Relaxed structures from a DFT study of these cases:
- bulk polar (Pca21) Hf0.5Zr0.5O2; ordered alloy, stress-free
- bulk rutile IrO2; stress-free
- a shorted capacitor of polar (Pca21) Hf0.5Zr0.5O2 (001) between O-ended IrO2(100) electrodes; 8 cation planes thick, ordered alloy, rutile IrO2 strained to fit the film, abrupt single-domain model

They can include metastable forms, forms that only their symmetry keeps from distorting, and reference structures, such as a clean host or a free molecule. Many lattices were held, and may come from another functional. Learned potentials proposed many of the starting structures, and made any amorphous part.

A periodic stack of film and electrode (24 Hf, 30 Ir, 3 N, 156 O and 24 Zr atoms), relaxed in r2SCAN+rVV10 with its third lattice vector free:
237
Lattice="5.2453 0 0 0.0046 15.1053 0 1.8487 6.2496 32.6931" pbc="T T T"
Zr 2.449 2.428 0.005
Hf 0.138 4.882 0.003
O 3.403 11.058 0.717
O 0.734 11.604 0.746
O 0.739 1.525 0.807
O 3.717 6.049 0.76
O 4.079 3.573 1.03
O 1.17 6.357 1.03
O 1.366 8.945 0.965
O 3.381 0.98 1.051
O 3.942 13.652 1.099
O 4.046 8.62 1.188
O 1.287 14.089 1.214
O 1.444 3.821 1.31
Zr 2.74 5.07 2.387
Hf 0.166 7.587 2.444
Zr 2.71 10.029 2.411
Hf 5.295 12.678 2.433
Hf 5.278 2.576 2.516
Zr 2.656 14.995 2.59
O 4.439 11.013 3.226
O 1.807 11.663 3.205
O 1.742 1.547 3.32
O 4.484 6.023 3.298
O 4.409 0.963 3.385
O 1.858 6.589 3.375
O 3.68 3.645 3.67
O 3.736 8.654 3.719
O 1.108 8.986 3.652
O 3.744 13.632 3.735
O 1.034 3.913 3.788
O 1.064 13.985 3.769
Zr 2.361 2.606 5.011
Hf 5.004 4.956 5.031
Zr 2.417 7.636 5.047
Hf 4.994 9.966 4.969
Zr 2.357 12.635 5.021
Hf 4.995 15.023 5.062
O 3.255 10.952 5.729
O 0.633 1.568 5.842
O 3.282 5.964 5.822
O 0.643 6.605 5.816
O 0.612 11.633 5.759
O 3.236 16.005 5.777
O 3.969 3.58 6.284
O 1.328 3.961 6.318
O 3.986 8.624 6.285
O 1.325 8.999 6.261
O 3.95 13.635 6.285
O 1.319 14.008 6.292
Hf 5.338 7.633 7.55
Zr 2.713 9.988 7.539
Hf 5.326 12.672 7.538
Hf 5.335 2.612 7.574
Zr 2.713 4.946 7.577
Zr 2.693 15.031 7.555
O 1.845 11.686 8.243
O 1.831 1.622 8.316
O 1.836 6.649 8.298
O 4.467 10.992 8.293
O 4.467 16.023 8.283
O 4.466 5.983 8.368
O 3.773 8.628 8.823
O 1.126 9 8.826
O 3.767 13.655 8.811
O 1.123 14.029 8.816
O 3.767 3.588 8.855
O 1.123 3.981 8.867
Zr 2.352 2.583 10.121
Hf 4.984 4.946 10.12
Zr 2.398 7.632 10.069
Hf 4.996 9.993 10.076
Zr 2.385 12.64 10.061
Hf 4.997 15.015 10.052
O 3.229 5.933 10.835
O 3.229 10.928 10.768
O 5.856 11.677 10.771
O 3.226 15.957 10.767
O 5.805 16.725 10.809
O 0.668 6.607 10.915
O 3.979 13.626 11.343
O 1.306 14.018 11.343
O 3.914 3.572 11.403
O 1.28 3.987 11.408
O 3.973 8.599 11.379
O 1.352 9 11.377
Hf 5.347 2.644 12.642
Hf 5.386 7.723 12.603
Hf 5.375 12.651 12.617
Zr 2.728 14.927 12.568
Zr 2.707 4.956 12.657
Zr 2.767 9.99 12.656
O 1.827 16.689 13.143
O 4.386 6.058 13.245
O 4.608 10.847 13.179
O 1.939 11.739 13.222
O 4.343 16.151 13.436
O 1.624 6.469 13.735
O 3.896 3.717 13.93
O 1.256 8.969 13.933
O 3.84 13.627 13.855
O 1.19 14.058 13.891
O 1.247 3.906 13.964
O 3.871 8.532 13.976
Hf 5.267 5.276 14.944
Zr 2.611 17.497 14.903
Hf 5.055 9.969 15.102
Hf 5.01 15.039 15.105
Zr 2.386 12.625 15.174
Zr 2.487 7.646 15.342
O 3.199 10.771 15.504
O 5.711 11.816 15.545
O 5.982 16.75 15.644
O 3.525 5.996 15.886
O 3.276 15.894 15.864
O 3.979 13.603 16.334
O 4.911 3.916 16.413
O 6.153 6.568 16.353
O 1.266 9.106 16.48
O 1.262 14.27 16.459
O 2.306 3.482 16.654
O 4.005 8.666 16.662
O 2.101 12.077 17.355
Hf 5.469 12.921 17.525
Zr 2.71 10.169 17.562
Hf 5.974 17.6 17.551
Zr 3.601 4.679 17.728
Zr 2.841 14.856 17.757
Hf 5.525 7.741 17.945
N 4.482 16.176 17.977
N 4.859 10.781 18.121
O 3.899 6.499 18.571
O 1.924 16.402 18.749
O 5.244 3.883 18.847
O 3.95 13.556 18.847
O 1.832 8.794 18.852
N 5.374 11.093 19.114
O 2.706 3.756 19.435
O 1.134 13.704 19.383
O 4.566 16.26 19.438
O 6.265 6.306 19.509
O 4.515 8.735 19.599
O 2.799 11.11 19.588
Ir 6.35 4.478 20.376
Ir 4.61 6.934 20.442
Ir 6.373 11.875 20.398
Ir 4.739 14.479 20.41
Ir 2.917 17.055 20.361
Ir 2.844 9.374 20.5
O 3.089 15.252 21.221
O 1.297 17.8 21.227
O 4.756 5.159 21.272
O 2.976 7.603 21.319
O 4.844 12.738 21.344
O 1.281 10.164 21.399
O 2.177 12.705 21.834
O 2.148 5.146 21.915
O 5.72 15.285 21.875
O 3.937 17.768 21.884
O 5.585 7.623 22.015
O 3.883 10.144 21.968
Ir 2.062 14.505 22.723
Ir 5.566 17.04 22.739
Ir 3.778 4.423 22.771
Ir 1.996 6.905 22.818
Ir 3.766 11.948 22.775
Ir 5.477 9.416 22.853
O 3.647 13.734 23.608
O 1.932 16.283 23.603
O 5.407 18.802 23.643
O 3.625 6.182 23.681
O 1.852 8.676 23.705
O 5.346 11.199 23.685
O 6.278 13.735 24.232
O 4.551 16.274 24.242
O 6.251 6.2 24.335
O 2.735 11.2 24.278
O 2.788 18.797 24.28
O 4.475 8.687 24.35
Ir 6.38 11.959 25.144
Ir 4.661 14.486 25.104
Ir 2.933 17.014 25.119
Ir 4.633 6.922 25.207
Ir 2.867 9.434 25.196
Ir 6.421 19.529 25.168
O 4.767 12.708 26.002
O 3.046 15.227 25.969
O 6.574 17.753 26.002
O 4.813 5.156 26.063
O 3.011 7.661 26.082
O 6.496 10.185 26.057
O 2.156 12.71 26.619
O 5.671 15.256 26.588
O 3.947 17.774 26.62
O 2.189 5.157 26.683
O 5.65 7.644 26.728
O 3.89 10.171 26.691
Ir 3.746 11.956 27.517
Ir 2.013 14.49 27.467
Ir 5.547 17.024 27.486
Ir 2.026 6.904 27.606
Ir 5.493 9.427 27.584
Ir 3.802 19.523 27.553
O 3.607 13.743 28.33
O 5.339 11.223 28.411
O 1.881 16.244 28.353
O 3.642 6.153 28.5
O 1.86 8.68 28.458
O 5.392 18.771 28.455
O 4.511 16.248 28.905
O 2.743 18.719 28.947
O 2.704 11.228 29.009
O 6.233 13.765 28.955
O 6.299 6.131 29.114
O 4.472 8.685 29.07
Ir 4.627 14.511 29.805
Ir 2.959 16.986 29.818
Ir 2.872 9.482 29.938
Ir 6.393 12.038 29.884
Ir 4.726 6.94 29.981
Ir 6.506 19.469 29.979
O 4.732 12.761 30.745
O 6.481 10.289 30.836
O 3.011 15.262 30.754
O 6.652 17.631 30.816
O 3.18 7.742 30.959
O 4.085 17.74 31.084
O 5.1 20.379 31.146
O 5.783 7.745 31.403
O 2.104 12.73 31.365
O 5.566 15.135 31.417
O 2.443 20.056 31.436
O 3.656 10.302 31.545
Hf 6.762 6.304 32.646
Zr 4.48 13.79 32.632
Hf 6.823 16.279 32.576
Zr 4.139 18.996 32.609

A periodic stack of film and electrode (24 Hf, 30 Ir, 3 N, 156 O and 24 Zr atoms), relaxed in r2SCAN+rVV10 with its third lattice vector free:
237
Lattice="5.2453 0 0 0.0046 15.1053 0 1.3079 0.6974 32.8357" pbc="T T T"
Hf 5.054 4.868 0.045
Hf 5.17 9.864 0.171
O 3.87 1.062 0.446
O 0.737 6.591 0.706
O 3.426 5.953 0.807
O 0.924 11.506 0.81
O 3.571 11.077 0.878
O 1.371 1.327 0.981
O 4.121 13.723 0.984
O 4.092 3.519 1.242
O 1.4 3.899 1.185
O 4.045 8.535 1.249
O 1.445 13.91 1.214
O 1.416 8.951 1.256
Zr 2.899 0.16 2.107
Hf 0.31 2.558 2.438
Hf 5.29 12.654 2.419
Zr 2.8 4.852 2.47
Hf 0.158 7.54 2.518
Zr 2.777 9.975 2.533
O 4.568 0.934 3.152
O 1.905 6.559 3.237
O 4.535 5.914 3.297
O 4.49 11.02 3.345
O 1.821 11.567 3.266
O 1.936 1.474 3.381
O 3.66 13.731 3.575
O 3.859 3.537 3.775
O 1.216 3.895 3.754
O 3.821 8.602 3.771
O 1.164 8.918 3.778
O 0.986 13.836 3.776
Zr 2.431 12.672 4.913
Hf 5.045 14.996 4.932
Zr 2.468 2.548 5.048
Hf 5.075 4.876 5.028
Zr 2.453 7.57 5.013
Hf 5.078 9.955 5.036
O 3.35 0.888 5.795
O 0.685 1.52 5.805
O 3.34 5.9 5.774
O 0.71 6.553 5.81
O 3.336 10.969 5.782
O 0.739 11.565 5.851
O 4.049 13.618 6.222
O 4.035 3.553 6.309
O 1.387 3.911 6.298
O 4.047 8.592 6.307
O 1.411 8.926 6.31
O 1.401 13.99 6.263
Hf 5.387 2.547 7.541
Zr 2.759 4.93 7.548
Hf 5.406 7.612 7.546
Zr 2.77 9.988 7.522
Hf 5.397 12.643 7.509
Zr 2.764 14.974 7.513
O 1.886 1.547 8.301
O 4.523 5.955 8.315
O 1.882 6.603 8.344
O 1.873 11.627 8.337
O 4.491 0.918 8.361
O 4.501 11.011 8.371
O 3.813 3.578 8.801
O 1.179 3.911 8.818
O 3.818 8.624 8.846
O 3.813 13.637 8.813
O 1.175 13.99 8.811
O 1.17 8.966 8.859
Hf 5.089 4.936 10.045
Zr 2.465 2.544 10.054
Zr 2.446 7.644 10.091
Hf 5.058 9.959 10.096
Zr 2.456 12.604 10.072
Hf 5.064 14.96 10.059
O 0.694 1.506 10.844
O 3.35 5.946 10.792
O 3.361 0.906 10.915
O 0.743 6.552 10.944
O 3.345 10.968 10.923
O 0.706 11.607 10.878
O 4.05 3.58 11.272
O 1.391 3.886 11.334
O 1.404 13.968 11.343
O 4.052 8.599 11.416
O 1.415 8.978 11.418
O 4.045 13.635 11.39
Hf 5.34 2.545 12.55
Zr 2.726 4.987 12.507
Hf 5.396 12.605 12.62
Zr 2.733 14.947 12.605
Hf 5.456 7.667 12.664
Zr 2.824 9.955 12.713
O 1.808 1.525 13.291
O 4.485 6.013 13.396
O 1.903 11.653 13.407
O 1.889 6.589 13.454
O 4.569 10.972 13.489
O 4.347 1.052 13.641
O 3.78 3.631 13.704
O 1.168 3.862 13.86
O 1.129 14.012 13.878
O 3.906 8.566 13.992
O 1.258 8.994 13.988
O 3.795 13.641 13.95
Zr 2.527 2.502 14.984
Hf 5.074 4.929 15
Zr 2.419 12.59 15.207
Hf 4.968 14.905 15.216
Zr 2.477 7.605 15.27
Hf 5.049 9.876 15.316
O 1.094 1.235 15.934
O 3.355 10.947 15.866
O 0.998 6.259 15.976
O 3.946 3.662 16.123
O 3.656 6.123 16.234
O 3.697 1.185 16.321
O 0.89 11.345 16.303
O 1.122 13.839 16.342
O 1.325 3.689 16.392
O 1.249 8.732 16.497
O 3.814 13.699 16.537
O 3.88 8.645 16.587
Hf 5.159 2.521 17.422
Zr 2.301 15.189 17.508
Zr 2.587 4.812 17.633
Hf 5.193 7.24 17.576
Zr 2.487 10.076 17.739
Hf 5.406 12.663 17.842
O 5.732 0.873 18.388
O 3.875 11.323 18.42
O 1.642 6.33 18.502
O 3.673 3.393 18.562
O 1.883 13.552 18.641
O 4.213 5.924 18.884
O 5.257 8.631 18.864
O 0.982 3.516 18.995
O 1.089 11.106 19.086
O 2.683 8.694 19.231
O 2.859 0.978 19.266
O 4.538 13.646 19.391
Ir 1.179 1.74 20.138
Ir 4.612 4.271 20.114
Ir 2.799 6.85 20.116
Ir 2.88 14.303 20.245
Ir 1.091 9.359 20.257
Ir 4.648 11.823 20.268
O 4.811 2.521 21.007
O 2.98 5.038 20.956
O 1.289 7.615 21.118
O 4.758 10.067 21.13
O 3.036 12.545 21.119
O 1.282 15.096 21.065
O 2.152 2.527 21.641
O 5.637 5.066 21.598
O 3.881 7.543 21.644
O 2.159 10.093 21.734
O 3.908 15.093 21.712
O 5.647 12.563 21.788
Ir 3.772 1.792 22.511
Ir 1.996 4.303 22.486
Ir 5.483 6.804 22.529
Ir 3.747 9.314 22.583
Ir 2.036 11.844 22.62
Ir 5.527 14.375 22.575
O 5.382 1.061 23.399
O 3.614 3.568 23.357
O 1.853 6.058 23.384
O 5.354 8.566 23.44
O 3.644 11.091 23.48
O 1.901 13.644 23.454
O 0.998 3.552 24.021
O 4.474 6.048 24.021
O 2.773 1.061 24.05
O 2.733 8.572 24.064
O 1.02 11.125 24.113
O 4.532 13.65 24.097
Ir 1.141 1.78 24.916
Ir 4.611 4.27 24.885
Ir 2.86 6.79 24.897
Ir 1.135 9.33 24.936
Ir 4.657 11.873 24.971
Ir 2.917 14.394 24.955
O 2.983 4.998 25.74
O 1.241 7.532 25.746
O 4.744 2.49 25.769
O 4.775 10.081 25.793
O 3.04 12.622 25.824
O 1.29 15.118 25.812
O 2.138 2.493 26.44
O 5.61 5.005 26.397
O 3.861 7.543 26.409
O 2.16 10.09 26.434
O 5.657 12.623 26.484
O 3.924 15.106 26.484
Ir 5.484 6.792 27.246
Ir 3.761 1.778 27.327
Ir 1.987 4.285 27.266
Ir 3.77 9.336 27.283
Ir 2.031 11.87 27.322
Ir 5.545 14.396 27.362
O 3.645 3.594 28.071
O 1.878 6.091 28.053
O 5.416 8.58 28.075
O 3.663 11.135 28.15
O 5.414 1.094 28.18
O 1.938 13.651 28.217
O 6.27 3.593 28.816
O 4.512 6.074 28.768
O 2.839 8.643 28.843
O 6.281 11.018 28.751
O 2.787 1.077 28.886
O 4.537 13.687 28.877
Ir 4.614 4.284 29.627
Ir 2.881 6.812 29.584
Ir 6.422 1.841 29.717
Ir 6.366 9.21 29.689
Ir 4.696 11.815 29.671
Ir 2.923 14.412 29.792
O 2.811 4.943 30.309
O 4.689 2.468 30.516
O 1.256 7.397 30.452
N 4.895 10.057 30.494
O 6.454 15.189 30.627
O 3.186 12.631 30.797
N 5.746 12.577 30.991
O 3.896 7.427 31.082
O 2.132 2.349 31.428
O 2.038 9.779 31.403
O 5.301 4.692 31.454
O 3.498 14.994 31.648
O 2.789 4.965 31.756
O 4.683 9.991 31.779
N 6.259 13.214 31.761
Zr 3.89 3.168 32.323
Hf 1.603 15.795 32.623
Zr 3.743 8.216 32.794
Zr 3.779 13.29 32.821
